## NbW2AlN4 [Pm], neutral N vacancy (site 2 of 4), 32-atom cell, from the pure elements
r2SCAN results
formation energy: 1.6 eV

## YAgTeSe [P2/m]
PBEsol results
remark: doubtful: the gap is so narrow that the bands may be inverted
electron effective mass: 0.23 electron masses